DFT results

InGa4AlN6 in R3, neutral In-on-Ga antisite (site 1 of 2), 24-atom cell, from the pure elements by MACE-MPA-0 (machine-learned potential) => formation energy E_f 1.33 eV